Computed values

[HSE] HfZrO4 in Pc, interstitial N, polar orthorhombic phase, Hf and Zr in alternate (001) planes, charge 0, spin 1/2, about C1 symmetry: spin population summed over all Hf atoms = 0.01 electrons, spin population summed over all N atoms = 0.70 electrons, spin population summed over all O atoms = 0.30 electrons, spin population summed over all Zr atoms = 0.00 electrons